Simulation summary

We ran r²SCAN on Cu3Au-type MnPt3 and found that its rigidity modulus is 93 GPa and its elastic modulus is 246 GPa.
We ran r2SCAN+rVV10 on the (010) surface of triclinic nickel hydrazinium sulfate (Ni(N2H5)2(SO4)2) (#2) and found that its surface formation energy is 0.46 J/m².